Calculations on the reaction H(surface) + 1/2 Cl2(g) → Cl(surface) + 1/2 H2(g) on Cl-substituted H/4H-SiC(0001) (one H atop each outermost Si, 9.2 H per nm² replaced) (0.98 nm^2 surface supercell) with rev-vdW-DF2//r²SCAN+rVV10 (remark: r2SCAN+rVV10 missed its lab check on metals; a rebuilt layer, which a real surface needn't reach; on the hexagonally stacked one of this polytype's two terraces) yield a mean ΔE_rxn from zero up to this coverage of -1.52 eV.

With HSE06//r²SCAN+rVV10, we obtain for the reaction F(g) → F(surface) on Si(111) with a full top-site F termination (one F per top Si atom) after adsorbing 1.7 F per nm² (1.15 nm^2 surface supercell) (remark: r2SCAN+rVV10 missed its lab check on metals; a rebuilt layer, which a real surface needn't reach) a mean ΔE_rxn from zero up to this coverage of -3.95 eV.

Calculations on the reaction O(surface) + 1/2 S2(g) → S(surface) + 1/2 O2(g) on initially bare α-Al2O3(0001), after replacing 5.1 O per nm² by S (1.37 nm^2 surface supercell) with rev-vdW-DF2//r²SCAN+rVV10 (remark: not checked against measurements; a rebuilt layer, which a real surface needn't reach) yield a mean ΔE_rxn from zero up to this coverage of 2.22 eV.

Calculations on the reaction 1/2 S2(g) → S(surface) on Si–Co–Si-terminated CoSi2(111) dosed from the pristine state to 12.8 adsorbed S per nm² (1.10 nm^2 surface supercell) with RPBE//r²SCAN+rVV10 (remark: not checked against measurements; a rebuilt layer, which a real surface needn't reach) yield a mean ΔE_rxn from zero up to this coverage of -1.28 eV and an incremental reaction energy, averaged from 8.2 per nm² up to this coverage of -0.73 eV.